formula & symmetry & case & method & ¹⁷O A-tensor eigenvalue of smallest magnitude [MHz] & intermediate-magnitude principal value of the ¹⁷O hyperfine tensor [MHz] & largest-magnitude principal value of the ¹⁷O hyperfine tensor [MHz] & core correction A$_{1c}$ to the ¹⁷O Fermi-contact hyperfine coupling [MHz] \\
\hline
monoclinic HfO2 & P21/c & Ti on Hf's site next to interstitial Li, charge -1, spin 1, about C1 symmetry, nucleus: O with 3 Hf at 2.09 to 2.21 Å and 1 Ti at 2.16 Å, 2.16 Å from the atom with the most spin & HSE & 1.47 & -2.11 & 4.02 & 0.91 \\
α-Al2O3 & R-3c & Ni on Al's site, charge -2, spin 1/2, about C1 symmetry, nucleus: O with 3 Al at 1.79 to 1.88 Å and 1 Ni at 1.97 Å, 1.97 Å from the atom with the most spin & HSE & -15.4 & -15.7 & -28.6 & 2.23 \\
monoclinic zirconia & - & Mg$_{Zr}$-Y$_{Zr}$ associate, charge 0, spin 1/2, about C1 symmetry, nucleus: O with 1 O at 1.32 Å, 1 Zr at 2.28 Å and 1 Y at 2.40 Å, 1.32 Å from the atom with the most spin & HSE & 32.1 & 35.2 & -191 & 61.5 \\
HfZrO4 & Pc & La on Hf's site next to W on Hf's site, polar orthorhombic phase, Hf and Zr in alternate (001) planes, charge -2, spin 3/2, about C1 symmetry, nucleus: O with 1 W at 2.08 Å, 2 Zr at 2.10 to 2.14 Å and 1 La at 2.29 Å, 2.08 Å from the atom with the most spin & HSE & 0.94 & -1.73 & 4.30 & 0.95 \\